We ran DFT-HSE06 on a Si vacancy near the interface of SiO2 on Si0.75Ge0.25(110) strained to Si (0.8 Å into the Si0.75Ge0.25 from interface 1, at a site bonded to 1 O + 3 Si) (remark: one site in one model; this method missed its lab check) and found that its isotropic 29Si hyperfine parameter at the most spin-polarized atom in charge state +1 is -250.1 MHz.